Computed values

the transition state for diffusion of Cl into the Al-terminated γ-TiAl(110) surface, indices of the four-atom cell, 1.5 Cl atoms/nm², between its most stable site on the surface and that up to 2.15 Å deep
functional: rev-vdW-DF2
remark: the saddle leads to a state with a displaced host atom
height of the chlorine atom over the uppermost atoms of the pristine surface: -2.20 angstrom
distance between Cl and the closest Ti atom: 2.31 angstrom
distance between Cl and the closest Al atom: 2.40 angstrom
QTAIM charge of Cl: -1.30 e

transition state for Cl diffusion into Ti(0001), 1.9 Cl atoms per nm², between the lowest-energy surface and subsurface (depth ≤ 2.15 Å) sites
functional: rev-vdW-DF2
remark: magnetic, but relaxed without spin
height of the chlorine atom over the uppermost atoms of the pristine surface: -0.14 angstrom
distance between Cl and the closest Ti atom: 2.29 angstrom
QTAIM charge of Cl: -1.13 e